Computed values

We ran DFT (r2SCAN) on a Zn atom (bonded to 5 O; 2.99 Å from the defect) at interstitial H (charge -1; as a hydroxyl; nearest metals Zn at 2.5 Å, In at 2.5 Å, Zn at 2.6 Å, Zn at 2.6 Å and In at 2.7 Å) in amorphous 1:1:4 indium-gallium-zinc oxide (remark: not checked against measurements; a learned potential made the glass; it may ionize in a larger cell; metals trap two of the electrons, and in HSE06 such forms are almost never as stable as charge +1; includes a lasting rearrangement of the glass; without the cell's charged background, about 0.2 eV higher per unit of positive charge; with the core hole its sign may differ) and found that its ΔEB(Zn 1s, initial state) with respect to the pristine-film Zn average is 0.03 eV and its initial-state ΔBE(Zn 1s) vs. the same atom without the defect is 0.15 eV.